Benchmark for NpB2C (R-3m)

Lattice constant a: calculated: GGA-PBEsol 6.502 Å | experiment: 6.532 Å (ThB2C type)
Lattice constant c: calculated: GGA-PBEsol 10.48 Å | experiment: 10.769 Å (ThB2C type)